Simulation summary

Formula & Space group & System & Functional & Remark & Direct nonradiative multiphonon electron capture cross section at T = 300 K, initial charge state +2 [cm²] & Direct nonradiative multiphonon electron capture cross section at T = 150 K, initial charge state +2 [cm²] & Direct nonradiative multiphonon electron capture cross section at T = 450 K, initial charge state +2 [cm²] & Direct multiphonon electron capture coefficient at 300 K for the defect in charge state +2 [cm³/s] & E_σ for electron capture near 300 K, initial charge state q = +2 [eV] \\
\hline
HfO2 & Pca21 & C on O's site, on the O site with 4 Hf neighbours at a mean 2.18 Å, net spin 0 μB at charge +2 and 1 μB at charge +1, in a metastable form at charge +1 & HSE06 + one-dimensional multiphonon theory & it has rearranged away from the named sites; from an extrapolated curve; near or past the s-wave limit, so it only shows fast capture; such values missed their lab check badly, and real capture can be far faster & 2.2e-14 & 2.7e-14 & 2e-14 & 1.8e-07 & -0.01 \\